Computed values

According to DD-RSH-CAM, a Re_As center in alpha-As2Te3 (space group C2/m) (on the 4i site with 6 Te neighbours at a mean 2.87 Å) (remark: this charge state isn't settled) has a nearest-neighbour Re–Te distance, charge state +1 of 2.66 Å, a magnitude of the Re displacement from its lattice site for defect charge +1 of 0.13 Å, a nearest-neighbour Re–Te distance, charge state 0 of 2.67 Å, a magnitude of the Re displacement from its lattice site for defect charge 0 of 0.16 Å, a nearest-neighbour Re–As distance, charge state -2 of 2.44 Å and a magnitude of the Re displacement from its lattice site for defect charge -2 of 0.57 Å.